Task: estimate the r²SCAN+U result for MnFeBO4 (Pnma).
Answer: incompressibility 193 GPa

Q: What does r2SCAN give for LaV2Cu2 (I4/mmm)?
A: The average volume per atom is 19.6 Å^3/atom.

Task: estimate the r2SCAN result for VMnIn2 (P-1).
Answer: density ρ 7.02 g/cm3, energy relative to the most stable decomposition products 34 meV/atom, cohesive energy of the solid 3.27 eV per atom and N(EF) 0.52 per eV per atom

Task: estimate the derived from the RPA on the spins' coupling (on r²SCAN+U's orbitals) result for KCuNiF6 (P4/nmm).
Answer: EFM − E_AFM for the lowest antiparallel configuration (RPA) 225 meV per magnetic atom

Q: What does HSE06 give for SrPbHf2O6 (Pmn21)?
A: The computed VBM–CBM gap is 4.57 eV.

Task: estimate the r²SCAN+U result for Cu8MnTa10F60 (I4/m) (remark: the magnetic order is undecided).
Answer: largest local moment 4.24 μ_B, saturation magnetic polarisation Js 0.03 T and min(E_non-FM) − EFM 0.0 meV per magnetic atom

Q: What does r2SCAN give for Cr2GeC (P6_3/mmc) (remark: the magnetic order is undecided)?
A: The largest local moment is 2.08 μ_B, the saturation magnetic polarisation Js is 0.15 T, the magnitude of the spin polarization at the Fermi level is 43 % and the min(E_non-FM) − EFM is -43 meV per magnetic atom.

Task: estimate the r2SCAN result for GeSi2O6 (C2).
Answer: rigidity modulus 38 GPa and Young's modulus 88 GPa

Q: What does r2SCAN give for MnPd2Zn3 (P4/mmm)?
A: The net magnetization is 0.00 Bohr magnetons per atom.

Task: estimate the PBEsol result for LaCo4Ru (Cmmm).
Answer: incompressibility 143 GPa

Task: estimate the r²SCANh result for Sr2Mn2NCl5 (P-421m).
Answer: formation energy per atom -2.06 eV per atom

Q: What does r2SCAN give for Th2Fe2In (Cmmm)?
A: The average volume per atom is 23.2 Å^3/atom.